- ZnGaInO4 [P2/m, No. 10], Mn incorporated on the Ga sublattice (Mn_Ga), Ga and Zn ordered in rows, charge 0, spin 2, about Cs symmetry, nucleus: Zn with 4 O at 1.97 to 2.03 Å, 3.13 Å from the atom with the most spin, mean of 2 alike: hybrid DFT (HSE06) C_Q(⁶⁷Zn) 8.71 MHz, nuclear quadrupole coupling asymmetry η 0.85, Voronoi atomic spin population ρ 0.003 electrons, net s-electron spin within the atom's projector augmented-wave sphere 0.002 electrons, PAW-sphere p spin population of the atom 0.001 electrons